C<sub>10</sub>H<sub>14</sub>F<sub>3</sub>NO<sub>3</sub>S (P2<sub>1</sub>, no. 4) was studied in r²SCAN+rVV10, where its avg. Bader charge (C) equals 0.41 e, its avg. Bader charge (H) equals 0.09 e, its avg. Bader charge (O) equals -1.23 e, its avg. Bader charge (N) equals -1.33 e, its avg. Bader charge (S) equals 1.75 e and its avg. Bader charge (F) equals -0.68 e.
Within r²SCAN+U, LuMnF<sub>6</sub> (I4/mmm, no. 139) is found to have a volume of 16.7 Å³ per atom.